Calculated properties

With r2SCAN, we obtain for Ti$_{2}$Co$_{2}$AlSi in P2$_{1}$/m a theoretical density of 5.50 g/cm^3, an energy relative to the most stable decomposition products of 138 meV per atom, a cohesive energy of the solid of 5.06 eV atom⁻¹ and a D(E$_{F}$) of 0.48 per eV per atom.

Calculations on KNa$_{2}$AuO$_{2}$ in C2/c with r2SCAN yield a theoretical density of 4.61 g/cm^3 and a cohesive energy of the solid of 3.19 eV atom⁻¹.

Calculations on CaTi$_{2}$Ta$_{4}$N$_{10}$ in Cm with r2SCAN yield a theoretical density of 8.08 g/cm^3 and a cohesive energy of the solid of 6.75 eV atom⁻¹.

Calculations on GaSiS in R$\bar{3}$m with optB86b-vdW yield a theoretical density of 3.33 g/cm^3 and an energy relative to the most stable decomposition products of 26 meV per atom.

Calculations on ZrTa4As in P4/nmm with PBEsol yield a theoretical density of 13.41 g/cm^3, an energy relative to the most stable decomposition products of 193 meV per atom and a D(E$_{F}$) of 1.00 per eV per atom.

Calculations on CsCu$_{3}$O$_{2}$ in P$\bar{3}$m1 with r2SCAN yield a theoretical density of 4.68 g/cm^3, an energy relative to the most stable decomposition products of -13 meV per atom and a cohesive energy of the solid of 3.83 eV atom⁻¹.

Calculations on LiMgAlNb$_{6}$O$_{11}$ in P2$_{1}$/m with r2SCAN yield a theoretical density of 5.69 g/cm^3 and a cohesive energy of the solid of 6.47 eV atom⁻¹.

Calculations on Ba6SrCuSn8O24 in Amm2 with PBEsol yield a theoretical density of 6.88 g/cm^3 and an energy relative to the most stable decomposition products of 40 meV per atom.

With r2SCAN, we obtain for Ge7Si in P-43m a theoretical density of 4.96 g/cm^3, an energy relative to the most stable decomposition products of 3 meV per atom and a cohesive energy of the solid of 3.97 eV atom⁻¹.

Calculations on Er$_{12}$Os$_{7}$ in P$\bar{3}$ with r2SCAN yield a theoretical density of 13.13 g/cm^3 and a D(E$_{F}$) of 0.466 per eV per atom.

With r2SCAN, we obtain for Tl$_{4}$Sr$_{8}$Nb$_{11}$ReO$_{40}$ in P4 a theoretical density of 6.00 g/cm^3, an energy relative to the most stable decomposition products of 12 meV per atom, a cohesive energy of the solid of 6.21 eV atom⁻¹ and a D(E$_{F}$) of 0.06 per eV per atom.

With r2SCAN, we obtain for Ni$_{7}$Cu$_{4}$Al in Pmmm a theoretical density of 8.77 g/cm^3, an energy relative to the most stable decomposition products of 38 meV per atom, a cohesive energy of the solid of 4.42 eV atom⁻¹ and a D(E$_{F}$) of 0.60 per eV per atom.

Calculations on Sr$_{16}$PtTe$_{15}$O$_{64}$ in P2 with r2SCAN yield a theoretical density of 5.10 g/cm^3, an energy relative to the most stable decomposition products of 14 meV per atom and a cohesive energy of the solid of 4.53 eV atom⁻¹.

Calculations on La$_{2}$YTaO$_{5}$Se$_{2}$ in Cmcm with r2SCAN yield a theoretical density of 6.20 g/cm^3, an energy relative to the most stable decomposition products of 1 meV per atom and a cohesive energy of the solid of 6.81 eV atom⁻¹.

Calculations on Bi$_{2}$O$_{3}$ in P6$_{3}$mc (NSP calculation) with r2SCAN yield a theoretical density of 10.15 g/cm^3 and a cohesive energy of the solid of 3.85 eV atom⁻¹. When Bi2O3 (P21/c) is measured, the cohesive energy is 1735.6 kJ/mol (298 K, standard enthalpy of atomisation). When Bi2O3 (α (bismite), P21/c) is measured, the density is 9.371 g/cm³ (298 K, X-ray density).

With r2SCAN, we obtain for Gd$_{8}$Bi$_{2}$O$_{15}$ in P$\bar{3}$m1 a theoretical density of 8.82 g/cm^3, an energy relative to the most stable decomposition products of 63 meV per atom and a cohesive energy of the solid of 6.36 eV atom⁻¹.